Calculated properties

When TaNi3 (No. 194) is calculated with optB88-vdW, the DOS within ~0.4 eV of EF is 0.517 states/eV per atom. We ran r2SCAN meta-GGA on Va_Zn (q = 0) in Zr3Pd3Zn2Al (No. 38) (supercell size: 27 atoms) and found that its DOS within ~0.4 eV of EF is 0.639 states/eV per atom. We ran HSE06 hybrid DFT on TaRuPt4 (F-43m) and found that its DOS within ~0.4 eV of EF is 0.469 states/eV per atom, its spin polarization ratio near the Fermi energy is -29.04 % and its maximum local spin moment is 1.974 μB. When Au_Pd (site 1 of 2) in Hf5Pd3 (No. 123) (sublattice concentration 1/12) is calculated with HLE17 (remark: doubtful: the average over energy may be far from the value at the Fermi level itself, and can even change the other way), the DOS within ~0.4 eV of EF is 0.861 states/eV per atom. When Fe_Co (q = 0) (site 1 of 2) in FeCo6Ge (No. 187) (supercell size: 24 atoms) is calculated with r2SCAN+rVV10 (remark: doubtful: the cells may differ in a second way, such as a distortion that only some of them made, so their differences needn't come from the stated change), the DOS within ~0.4 eV of EF is 0.843 states/eV per atom and the spin polarization ratio near the Fermi energy is -63.06 %. When BaFeO3 (No. 221) is calculated with SOGGA, the DOS within ~0.4 eV of EF is 0.260 states/eV per atom, the spin polarization ratio near the Fermi energy is -23.53 % and the maximum local spin moment is 2.832 μB. When Ba4Ag2O (No. 11) is calculated with BEEF-vdW, the DOS within ~0.4 eV of EF is 0.742 states/eV per atom. We ran HISS on Li_Ag (4-fold site) in LaAg2Al2 (No. 67) (sublattice concentration 1/12) and found that its DOS within ~0.4 eV of EF is 0.468 states/eV per atom. When Co_Fe (q = 0) in FeCo2Ga4 (No. 139) (supercell size: 28 atoms) is calculated with r2SCAN meta-GGA (remark: doubtful), the DOS within ~0.4 eV of EF is 0.392 states/eV per atom, the spin polarization ratio near the Fermi energy is -26.19 %, the net μ_spin per cell is 0.613 μB and the maximum local spin moment is 2.036 μB. When C_i (q = 0) in Y2AuIn8 (No. 123) (supercell size: 33 atoms) is calculated with DFT (PBEsol), the DOS within ~0.4 eV of EF is 0.406 states/eV per atom. When Zn3PbS4 (No. 221) is calculated with WC, the DOS within ~0.4 eV of EF is 0.161 states/eV per atom. When Va_La (q = 0) (14-fold site) in La5Ga2Sn (No. 140) (supercell size: 32 atoms) is calculated with DFT (PBEsol), the DOS within ~0.4 eV of EF is 1.187 states/eV per atom.